First-principles data

Within r²SCAN, a neutral native Se interstitial in tetragonal PdNi5Se8 (space group I-4m2, No. 119) (simulation box of 28 atoms) is found to have a near-Fermi-level density of states (DOS, window half-width ≈ 0.4 eV) of 0.545 states/eV per atom. tetragonal Sr2Pd4AuGa3 (space group P-4m2, No. 115) was studied in r²SCAN, where its near-Fermi-level density of states (DOS, window half-width ≈ 0.4 eV) equals 0.437 states/eV per atom. Within optB86b-vdW, Pb incorporated on the Al sublattice (site 2 of 3) in orthorhombic La2Au3AgAl4 (space group C222, No. 21) (1-in-12 replacement) is found to have a near-Fermi-level density of states (DOS, window half-width ≈ 0.4 eV) of 0.536 states/eV per atom. Within HSE06, Zr2VGe6 (space group C222) is found to have a near-Fermi-level density of states (DOS, window half-width ≈ 0.4 eV) of 0.306 states/eV per atom. MgAu5Cu4 (space group P4/mmm) was studied in GGA-PBEsol, where its near-Fermi-level density of states (DOS, window half-width ≈ 0.4 eV) equals 0.288 states/eV per atom. A neutral Zr vacancy (site 1 of 3) in Zr5Ag (space group P4/mmm) (24-atom cell) was studied in r²SCAN, where its near-Fermi-level density of states (DOS, window half-width ≈ 0.4 eV) equals 1.043 states/eV per atom. Within GGA-PBEsol, Mg4Pd9AuP4 (space group Cmmm) (middle pair) is found to have a near-Fermi-level density of states (DOS, window half-width ≈ 0.4 eV) of 0.260 states/eV per atom. Within HSE06, Mg incorporated on the Ti sublattice in orthorhombic CaTi2O4 (space group Cmcm, No. 63) (1-in-12 replacement) is found to have a near-Fermi-level density of states (DOS, window half-width ≈ 0.4 eV) of 0.041 states/eV per atom. Sb incorporated on the P sublattice in orthorhombic Ga4NPAs2 (space group Pmm2, No. 25) (1-in-4 replacement) was studied in r2SCAN+SOC, where its near-Fermi-level density of states (DOS, window half-width ≈ 0.4 eV) equals 0.029 states/eV per atom. Within SOGGA, CoAg2Cu (space group P3m1) is found to have a near-Fermi-level density of states (DOS, window half-width ≈ 0.4 eV) of 0.618 states/eV per atom, a spin polarization near EF of -50.94 % and a maximum site-projected spin moment of 1.785 μ_B. Within revTPSS, fluorite-type PtSn2 (space group Fm-3m) is found to have a near-Fermi-level density of states (DOS, window half-width ≈ 0.4 eV) of 0.370 states/eV per atom. Within MS-PBEl, a neutral Sc-on-Bi antisite defect in orthorhombic Sc5Si2Bi (space group Fmmm, No. 69) (simulation box of 32 atoms) is found to have a near-Fermi-level density of states (DOS, window half-width ≈ 0.4 eV) of 1.080 states/eV per atom. Within GGA-PBEsol, the neutral Cu vacancy (site 2 of 2) in tetragonal AgCu2I4 (space group I-4, No. 82) (simulation box of 35 atoms) is found to have a near-Fermi-level density of states (DOS, window half-width ≈ 0.4 eV) of 0.780 states/eV per atom. A neutral Se vacancy (site 2 of 3) in a sheet of HfSeTe (27-atom cell) was studied in GGA-PBEsol, where its near-Fermi-level density of states (DOS, window half-width ≈ 0.4 eV) equals 0.408 states/eV per atom. tetragonal Sr2BiF2 (space group I4/mmm, No. 139) was studied in HSE06, where its near-Fermi-level density of states (DOS, window half-width ≈ 0.4 eV) equals 0.140 states/eV per atom. Within GGA-PBEsol, half-Heusler MgCuSb (space group F-43m, No. 216) is found to have a near-Fermi-level density of states (DOS, window half-width ≈ 0.4 eV) of 0.147 states/eV per atom. Within N12, Zr incorporated on the Hf sublattice in rhombohedral Hf2Nb2Ti3C7 (space group R-3m, No. 166) (16.7% Zr doping) is found to have a near-Fermi-level density of states (DOS, window half-width ≈ 0.4 eV) of 0.236 states/eV per atom. Within BLYP, Ni incorporated on the Ru sublattice (site 4 of 6) in hexagonal MoRu5 (space group P-6m2, No. 187) (10% Ni doping) is found to have a near-Fermi-level density of states (DOS, window half-width ≈ 0.4 eV) of 0.984 states/eV per atom. tetragonal TiCoNiZn (space group I-4m2, No. 119) was studied in mBEEF, where its near-Fermi-level density of states (DOS, window half-width ≈ 0.4 eV) equals 0.525 states/eV per atom. Within LDA, YIrZn (space group P31m) is found to have a near-Fermi-level density of states (DOS, window half-width ≈ 0.4 eV) of 0.473 states/eV per atom. Nb incorporated on the Ta sublattice (10-fold site) in tetragonal Ta2Ni3 (space group P4/nmm, No. 129) (1-in-16 replacement) was studied in HSE06, where its near-Fermi-level density of states (DOS, window half-width ≈ 0.4 eV) equals 0.333 states/eV per atom. The neutral In vacancy (site 2 of 2) in tetragonal Ag15In4Bi (space group P4/mmm, No. 123) (simulation box of 40 atoms) was studied in r²SCAN, where its near-Fermi-level density of states (DOS, window half-width ≈ 0.4 eV) equals 0.300 states/eV per atom. tetragonal Co2ZrSi2 (space group I4/mmm, No. 139) was studied in GGA-PBEsol, where its near-Fermi-level density of states (DOS, window half-width ≈ 0.4 eV) equals 0.569 states/eV per atom. The neutral Pt vacancy in orthorhombic Pt2GeSn (space group Pmmn, No. 59) (simulation box of 32 atoms) was studied in HISS, where its near-Fermi-level density of states (DOS, window half-width ≈ 0.4 eV) equals 0.300 states/eV per atom. Within GGA-PBEsol, Co incorporated on the Cu sublattice (site 1 of 2) in orthorhombic Sr2Cu3O5 (space group Cmmm, No. 65) (1-in-12 replacement) is found to have a near-Fermi-level density of states (DOS, window half-width ≈ 0.4 eV) of 0.339 states/eV per atom, a spin polarization near EF of -27.18 %, a net spin magnetization integrated over the cell of 2.487 μ_B and a maximum site-projected spin moment of 1.637 μ_B. A neutral Ni-on-Co antisite defect in tetragonal NiCo2Te4 (space group I4_1/amd, No. 141) (simulation box of 28 atoms) was studied in HSE06, where its near-Fermi-level density of states (DOS, window half-width ≈ 0.4 eV) equals 0.283 states/eV per atom. Within HSE06, monoclinic V6SiC3 (space group P2_1/m, No. 11) is found to have a near-Fermi-level density of states (DOS, window half-width ≈ 0.4 eV) of 0.404 states/eV per atom. Within HISS, tetragonal Hf2MoSi2 (space group P4/mbm, No. 127) is found to have a near-Fermi-level density of states (DOS, window half-width ≈ 0.4 eV) of 0.237 states/eV per atom. A neutral native Y interstitial in rhombohedral Y8CP3S4 (space group R-3m, No. 166) (simulation box of 32 atoms) was studied in HSE06, where its near-Fermi-level density of states (DOS, window half-width ≈ 0.4 eV) equals 0.306 states/eV per atom. A neutral Pt-on-Mg antisite defect in hexagonal Mg3Y3PtSi2 (space group P-62m, No. 189) (simulation box of 27 atoms) was studied in r2SCAN+D3(BJ), where its near-Fermi-level density of states (DOS, window half-width ≈ 0.4 eV) equals 0.399 states/eV per atom. Ni incorporated on the Co sublattice (next to 9 Co and 3 Ir) in rhombohedral IrCo2Ag (space group R-3m, No. 166) (6.25% Ni doping) was studied in GGA-PBEsol, where its near-Fermi-level density of states (DOS, window half-width ≈ 0.4 eV) equals 1.000 states/eV per atom, its spin polarization near EF equals -40.86 %, its net spin magnetization integrated over the cell equals 24.99 μ_B and its maximum site-projected spin moment equals 1.690 μ_B. Within r²SCAN, tetragonal MgHf4Zr5 (space group P4/mmm, No. 123) is found to have a near-Fermi-level density of states (DOS, window half-width ≈ 0.4 eV) of 1.190 states/eV per atom.